Simulation summary

## a-HfO$_{2}$ with an OH site density of 6.7 sites/nm², reaction O-H* + Hf(NEtMe)4 → O-Hf(NEtMe)3* + HNEtMe (Hf(NEtMe)4 = tetrakis(ethylmethylamido)hafnium) at a full inhibitor layer of butanethiol (bound by BuSH + OH* → C4H9S* + H2O; 3.3 per nm²), 1.19 nm² cell
r2SCAN+rVV10 results
remark: not checked against measurements; from a constrained structure, not a true saddle; one patch of a glass that a learned potential made
E$_{TS}$ relative to the separated reactants: 0.62 eV
transition-state energy relative to the adsorbed state: 1.47 eV
shift of the transition-state energy by the inhibitor, inhibited less uninhibited surface, each at its best site: 2.78 eV

## gaseous TaCl3(NH2), name: amidotrichlorotantalum
binary-encounter-Bethe (BEB) theory on Hartree-Fock orbitals with an ωB97M-V threshold results
remark: not checked against measurements; Hartree-Fock's electronic state may differ from DFT's
total ionization cross section at an incident electron energy of 8 eV: 0.0904 Å²
total ionization cross section at an incident electron energy of 10 eV: 0.330 Å²
total ionization cross section at an incident electron energy of 12 eV: 0.561 Å²
total ionization cross section at an incident electron energy of 15 eV: 1.98 Å²
total ionization cross section at an incident electron energy of 20 eV: 5.82 Å²
total ionization cross section at an incident electron energy of 30 eV: 10.8 Å²

## ordered Hf$_{0.5}$Zr$_{0.5}$O$_{2}$ (space group Pc), O vacancy defect (VO), polar orthorhombic phase, Hf and Zr in alternate (001) planes, charge -1, spin 1/2, on the O site with 2 Hf and 2 Zr at a mean 2.19 Å, about C1 symmetry, nucleus: Zr with 6 O at 2.10 to 2.42 Å, with the most spin
HSE06 results
remark: hardly checked against measurements for such a metal; the orbital term is left out, and may be large; the isotropic part lacks core polarization
anisotropic component (A∥ − A$_{iso}$)/2 of the ⁹¹Zr hyperfine tensor: 7.42 MHz

## amorphous In-Zn oxide (In:Zn = 1:2), Zn atom (bonded to 4 O; 2.71 Å from the defect) at interstitial H (charge -1; as a hydroxyl; nearest metals Zn at 2.5 Å, Zn at 2.5 Å, Zn at 2.7 Å, In at 2.9 Å and Zn at 3.1 Å)
r2SCAN results
remark: not checked against measurements; a learned potential made the glass; it may ionize in a larger cell; metals trap two of the electrons, and in HSE06 such forms are almost never as stable as charge +1; includes a lasting rearrangement of the glass; without the cell's charged background, about 0.2 eV higher per unit of positive charge; with the core hole its sign may differ
initial-state ΔBE(Zn 1s) vs. the Zn mean in the defect-free film: -0.23 eV
initial-state zinc 1s core-electron binding energy minus that of the same atom without the defect: -0.14 eV

## NTi (space group Fm$\bar{3}$m), Ta at the Ti position (TaTi)
RPBE on r2SCAN geometries results
remark: not checked against measurements
dissolution energy of Ta with elemental bulk Ta and Ti as reference states: 1.47 eV

## the aqueous cleavage of the Si-C bond of Si(OH)3-CH2SiH3 (a cluster model of SiC or SiCO) by HF2⁻, 4 further explicit waters, etchant at 1 mol/L, associative path
PBE0-D3(BJ)/SMD//B3LYP-D4 results
remark: this method missed its lab check; the change with temperature is unreliable
log10 of the pseudo-first-order Eyring rate constant per bond in s⁻¹ at 80 °C and 1 mol/L etchant: -8.7

## the reaction cyclo[CH2CH2CH2CH2CH]* → cyclo[CH2CH2CH2CHCH]* + H* on Si-terminated HfSi(210) (axes b < c < a)
rev-vdW-DF2 results
remark: this method missed its lab check
energy barrier for the surface reaction from the adsorbed initial state: 0.37 eV

## Al$_{0.75}$Sc$_{0.25}$N (wurtzite), Y content 8.33% of cation sites, (0001) film at -2% biaxial strain, one quasi-random Al32Sc12Y4N48 cell, single domain
r2SCAN results
remark: the same calculation in r2SCAN+rVV10 missed its lab check
d$_{33}$,eff of a clamped film along the film normal: 6.81 pm/V

## amorphous SiBCN network in which 8% of the atoms are hydrogen (simulation cell Si$_{28}$B$_{24}$N$_{54}$C$_{8}$H$_{10}$), reaction Si-N + H2 → Si-H + H-N of one molecule with one Si-N bond, at one 1.74 Å bond picked as typical, with the attacked Si bonded to 4 N, and the leaving N to 1 B and 2 Si at angles of 116° and 121° to the bond, in the product
r2SCAN+rVV10 results
remark: the glass is a bond-switching model; other bonds change too; the attacked bond doesn't fully break
attacked-Si Bader charge: 3.02 e
partial charge (Bader) on the leaving N: -2.08 e
partial charge (Bader) on the attacking H of the molecule: -0.69 e
Bader effective charge of the H atom that undergoes transfer: 0.49 e

## clean copper (111) surface, MoO2Cl2 adsorbed on a full inhibitor layer of pyridine (bound by pyridine → C5H4N* + ½ H2; 4.7 per nm²), 1.48 nm² cell
r2SCAN+rVV10 results
remark: not checked against measurements; the adsorbed precursor is ionized, so this holds only at about one per cell
E$_{ads}$ of the molecule (negative = bound): -1.24 eV

## reaction Rh(hfac)(CO)2* + O* → Rh(CO)2* + CF3C(O)2CHC(CF3)O* on Rh(111), hfac: hexafluoroacetylacetonate
RPBE//rev-vdW-DF2 results
remark: this method puts whole depositions too far uphill
reaction energy at infinite separation of the adsorbed species: 0.76 eV

## amorphous SiO$_{2}$ network averaging 1/6 OH group per Si atom (model stoichiometry Si$_{36}$O$_{75}$H$_{6}$), reaction Si-OH + HF → Si-F + H2O of one molecule with one Si-OH bond, at one 1.62 Å bond picked for a low transition state, with the attacked Si bonded to 4 O, and the leaving O to 1 H and 1 Si at an angle of 118° to the bond
PBE0-D3(BJ) on r2SCAN+rVV10 geometries results
remark: the glass is a bond-switching model
calculated electronic gap of the cell at k = 0 before the gas molecule enters: 8.32 eV
calculated supercell band gap at Γ with the unreacted molecule nearby: 8.27 eV
calculated HOMO–LUMO gap of the product cell at Γ: 8.34 eV